Calculated properties

- Cs₂NiCl₅ in I4mm, tetragonal, neutral vacancy on the chlorine sublattice (site 1 of 2), 32-atom simulation cell: r²SCAN (remark: doubtful) net spin magnetic moment per cell 3 Bohr magnetons
- ZnV2O4 in R3m, neutral O vacancy (site 4 of 4), 28-atom cell: r²SCAN net spin magnetic moment per cell 16 Bohr magnetons, largest local magnetic moment (spin contribution) 1.660 Bohr magnetons
- Sn₆SiO₈ in F-43m, cubic, manganese dopant on a tin site, Mn doping level: 8.33%: mTASK net spin magnetic moment per cell 5 Bohr magnetons, largest local magnetic moment (spin contribution) 4.616 Bohr magnetons
- Na₂CoSnO₄ in P2/m, monoclinic, bismuth dopant on a tin site, sublattice concentration 1/4: r²SCAN+rVV10 net spin magnetic moment per cell 13 Bohr magnetons, largest local magnetic moment (spin contribution) 2.693 Bohr magnetons
- InGaSSe, magnesium dopant on a gallium site in a sheet, sublattice concentration 1/9: SOGGA net spin magnetic moment per cell 1 Bohr magnetons, largest local magnetic moment (spin contribution) 0.188 Bohr magnetons
- LiInSi₂O₆ in C2/c, monoclinic, zinc dopant on an indium site, sublattice concentration 1/4: r²SCAN+rVV10 net spin magnetic moment per cell 1 Bohr magnetons, largest local magnetic moment (spin contribution) 0.234 Bohr magnetons
- α-cristobalite GeO₂, neutral vacancy on the germanium sublattice, 24-atom simulation cell: PBEsol+SOC net spin magnetic moment per cell 4 Bohr magnetons, largest local magnetic moment (spin contribution) 0.813 Bohr magnetons, magnitude of the largest atomic orbital magnetic moment 0.001 Bohr magnetons
- Ta₂CrS₆ in C2/m, monoclinic, neutral vacancy on the tantalum sublattice, 36-atom simulation cell: GGA-PBEsol net spin magnetic moment per cell 10.76 Bohr magnetons, largest local magnetic moment (spin contribution) 3.021 Bohr magnetons
- RbNaMg₂P₂ in P4mm, tetragonal, strontium dopant on a rubidium site, sublattice concentration 1/8: r²SCAN (remark: doubtful) net spin magnetic moment per cell 0.500 Bohr magnetons, largest local magnetic moment (spin contribution) 0.027 Bohr magnetons
- Ba₂OsInO₆ in Fm-3m, cubic, neutral antisite barium on the indium sublattice, 40-atom simulation cell: GAM (remark: not the ground state) net spin magnetic moment per cell 11 Bohr magnetons, largest local magnetic moment (spin contribution) 1.978 Bohr magnetons
- AgAlSe₂O₈ in C2/m, monoclinic, zinc dopant on an aluminum site, sublattice concentration 1/4: r²SCAN+rVV10 (remark: doubtful) net spin magnetic moment per cell 0.258 Bohr magnetons, largest local magnetic moment (spin contribution) 0.189 Bohr magnetons
- Ge₂Si in P31m, trigonal, neutral vacancy on the silicon sublattice, 36-atom simulation cell: GGA-PBEsol (remark: doubtful) net spin magnetic moment per cell 0.500 Bohr magnetons, largest local magnetic moment (spin contribution) 0.092 Bohr magnetons
- NaZr₂VF₁₁ in C2/m, monoclinic, sulfur dopant on a fluorine site (site 4 of 5), sublattice concentration 1/22: GGA-PBEsol net spin magnetic moment per cell 5 Bohr magnetons, largest local magnetic moment (spin contribution) 1.965 Bohr magnetons
- InAlB₂P₄ in Pmm2, orthorhombic, neutral vacancy on the phosphorus sublattice (site 1 of 3), 32-atom simulation cell: r²SCAN net spin magnetic moment per cell 1 Bohr magnetons, largest local magnetic moment (spin contribution) 0.176 Bohr magnetons
- SrCuBi in P6₃/mmc, hexagonal, cobalt dopant on a copper site, sublattice concentration 1/8: vdW-DF2 (remark: doubtful: the moment doesn't fit the electron count, so bands are partly filled on this k-mesh) net spin magnetic moment per cell 1.669 Bohr magnetons, largest local magnetic moment (spin contribution) 1.526 Bohr magnetons
- InGaZnO₄ in R3m, rhombohedral, cobalt dopant on a gallium site, sublattice concentration 1/4: vdW-DF2 net spin magnetic moment per cell 2 Bohr magnetons, largest local magnetic moment (spin contribution) 1.671 Bohr magnetons
- cassiterite (SnO₂), arsenic dopant on an oxygen site, As doping level: 3.12%: AM05 net spin magnetic moment per cell 0.926 Bohr magnetons, largest local magnetic moment (spin contribution) 0.366 Bohr magnetons
- Mn₄SnO₈ in C2/m, monoclinic, phosphorus dopant on an oxygen site (site 2 of 3), sublattice concentration 1/16: DFT-LDA (remark: not the ground state; doubtful) net spin magnetic moment per cell 33 Bohr magnetons, largest local magnetic moment (spin contribution) 4.813 Bohr magnetons
- BaGa2O4 in Ama2, neutral Ba vacancy, 42-atom cell: r²SCAN+rVV10 net spin magnetic moment per cell 2 Bohr magnetons, largest local magnetic moment (spin contribution) 0.716 Bohr magnetons
- SbSeO, sulfur dopant on an antimony site in a sheet, sublattice concentration 1/10: r²SCAN net spin magnetic moment per cell 1 Bohr magnetons, largest local magnetic moment (spin contribution) 0.316 Bohr magnetons
- La₂NiPtO₆ in C2/m, monoclinic, neutral hydrogen in an interstitial position, 30-atom simulation cell: r²SCAN (remark: not the ground state) net spin magnetic moment per cell 5 Bohr magnetons, largest local magnetic moment (spin contribution) 1.594 Bohr magnetons
- macedonite (PbTiO₃), phosphorus dopant on a lead site, sublattice concentration 1/8: PBEsol+U (remark: doubtful) net spin magnetic moment per cell 0.000 Bohr magnetons, largest local magnetic moment (spin contribution) 0.002 Bohr magnetons
- scheelite-type YVO₄ in I4₁/a, tetragonal, erbium dopant on a vanadium site, sublattice concentration 1/4: GGA-PBEsol net spin magnetic moment per cell 5 Bohr magnetons, largest local magnetic moment (spin contribution) 3.099 Bohr magnetons
- Li6FeCl8 in Fm-3m, Br substituting for Cl (6-fold site), 6.25% Br: HSE net spin magnetic moment per cell 8 Bohr magnetons, largest local magnetic moment (spin contribution) 3.650 Bohr magnetons
- orthorhombic SiSe₂, ruthenium dopant on a silicon site, sublattice concentration 1/12: r²SCAN+D3(BJ) net spin magnetic moment per cell 2 Bohr magnetons, largest local magnetic moment (spin contribution) 1.148 Bohr magnetons
- GaAlNP in Pmn2₁, orthorhombic, neutral nitrogen interstitial, 32-atom simulation cell: GGA-PBEsol (remark: doubtful: the moment doesn't fit the electron count, so bands are partly filled on this k-mesh) net spin magnetic moment per cell 0.780 Bohr magnetons, largest local magnetic moment (spin contribution) 0.108 Bohr magnetons
- pyrite-type SiN₂, molybdenum dopant on a silicon site, sublattice concentration 1/16: r²SCAN net spin magnetic moment per cell 2 Bohr magnetons, largest local magnetic moment (spin contribution) 1.268 Bohr magnetons
- La₂SeF₂Cl₂ in R-3m, rhombohedral, neutral vacancy on the lanthanum sublattice, 28-atom simulation cell: optB88-vdW (remark: doubtful: the cell, or its vacuum, may be too small for this result) net spin magnetic moment per cell 0.997 Bohr magnetons, largest local magnetic moment (spin contribution) 0.390 Bohr magnetons
- K₂NaFeO₃ in Cmme, orthorhombic, bromine dopant on an oxygen site (next to 1 Fe), sublattice concentration 1/12: r²SCAN net spin magnetic moment per cell 1 Bohr magnetons, largest local magnetic moment (spin contribution) 3.697 Bohr magnetons
- TlNiGaF₆ in P312, trigonal, neutral thallium interstitial, 27-atom simulation cell: mBEEF net spin magnetic moment per cell 5 Bohr magnetons, largest local magnetic moment (spin contribution) 1.649 Bohr magnetons
- Li₃PS₄ in Pmn2₁, orthorhombic, neutral vacancy on the lithium sublattice (site 2 of 2), 32-atom simulation cell: r²SCAN net spin magnetic moment per cell 1 Bohr magnetons, largest local magnetic moment (spin contribution) 0.147 Bohr magnetons
- CsLaPbF₆ in P3, trigonal, neutral hydrogen in an interstitial position, 27-atom simulation cell: GAM net spin magnetic moment per cell 1 Bohr magnetons, largest local magnetic moment (spin contribution) 0.191 Bohr magnetons